DFT results

With r²SCAN, we obtain for the (110) surface of ScCuSe2 (C2/m) (11.1 Å film) an electron affinity of 4.1 eV.